Calculated properties

PtCuSbS2 (Cmc21) | PBEsol | elastic Debye temperature θ_D 288.2 K
MoTa2NbC4 (#123) | HSE06 | electronic density of states near the Fermi level (within about 0.2 eV) 0.303 states/eV per atom
Sn2CN4 (#41), -1.2% strain applied along the [001] axis | r²SCAN | lattice parameter a 6.244 Å | b 15.14 Å | lattice constant c 5.572 Å | D_calc 3.851 g/cm³ | average nearest-neighbor distance 1.672 Å | shortest center-to-vertex distance in the N coordination polyhedron 1.215 Å
ScRhCu2 (P4/mmm) | HSE06 | elastic Debye temperature θ_D 371.5 K
Nb3Au2 (#139), +3% axial strain along [100] at fixed cross-section | HSE06 (remark: without LO-TO splitting) | highest Γ-point phonon frequency 246 cm-1
AlB2-type ScZn2 | SevenNet-0 (machine-learned potential) | mean atomic volume 18 Å^3/atom
RbNaSe (#129) | PBEsol | mean atomic volume 30 Å^3/atom
Na2PtI6 (#148) | HSEsol | computed VBM–CBM gap 1.6 eV
ordered Sc0.5In0.5N (#51) | LDA | electron band mass 0.25 m_0
PbCdSe2 (#26) | r²SCAN | D_calc 5.996 g/cm³ | average nearest-neighbor distance 2.703 Å | lattice parameter a 4.340 Å | b 9.214 Å | lattice constant c 6.616 Å | Pb-site bond length averaged over the 4 nearest neighbours 3.003 Å
MgYPdAu (F-43m) | M06-SX | computed VBM–CBM gap 0.0 eV
chalcopyrite ZnSiP2, biaxial ε_∥ = +1.5%, (001) plane | PBEsol | E_strain 3.303 meV per atom | average of the two in-plane principal stresses (tension taken as positive) 2.013 GPa